Computed values

Compound & Symmetry & Case & Theory & Remark & Result \\
\hline
rhombohedral BaTiO$_3$ & R3m & biaxial ε$_∥$ = +3%, (10$\bar{1}$0) plane & vdW-DF-C09 & - & strain energy E$_s$ 16.74 meV per atom; mean biaxial stress (tension positive) 6.466 GPa \\
AlSnTe$_3$ & P$\bar{3}$1m & biaxial ε$_∥$ = -1%, (0001) plane & LDA & - & strain energy E$_s$ 2.277 meV per atom; mean biaxial stress (tension positive) -1.148 GPa \\
ScMoN3 & Ama2 & +3% biaxial strain in the (100) plane & r2SCAN & - & strain energy E$_s$ 12.02 meV per atom; mean biaxial stress (tension positive) 4.336 GPa \\
SrLi$_2$GeS$_2$Se$_2$ & C2 & biaxial ε$_∥$ = +2%, (001) plane & PET-OMat-S+D3(BJ) (machine-learned potential) & - & strain energy E$_s$ 4.369 meV per atom; mean biaxial stress (tension positive) 1.560 GPa \\
orthorhombic NiGe & Pnma & under uniaxial strain of +1.5% in the [010] direction & PBEsol & doubtful & strain energy E$_s$ 0.628 meV per atom \\
corundum-type V$_2$O$_3$ & - & biaxial ε$_∥$ = -2.4%, (10$\bar{1}$0) plane & PET-OMat-S (machine-learned potential) & - & strain energy E$_s$ 10.72 meV per atom; mean biaxial stress (tension positive) -6.776 GPa \\
delafossite CuInO2 & R-3m & +2.4% shear strain between [11-20] and [1-100] & PET-MAD-S 1.6 (machine-learned potential) & - & strain energy E$_s$ 1.174 meV per atom; shear component of the stress tensor 1.174 GPa \\
thortveitite (Sc$_2$Si$_2$O$_7$) & - & biaxial ε$_∥$ = -2.4%, (001) plane & MS1 & - & strain energy E$_s$ 11.11 meV per atom; mean biaxial stress (tension positive) -6.097 GPa \\